optPBE-vdW predicts that Cu$_2$NiAl in #25 (cell parameters taken from IrNiCu$_2$) has a DOS within ~0.2 eV of E$_F$ of 0.441 states/eV per atom and an average Fermi velocity of 5.680 10⁵ m/s.
WC gives LaNiO2 in P4/mmm (-1% biaxial strain in the (100) plane) a DOS within ~0.2 eV of E$_F$ of 0.320 states/eV per atom, an average Fermi velocity of 4.886 10⁵ m/s and a highest spin moment of any atom of 0.000 μB.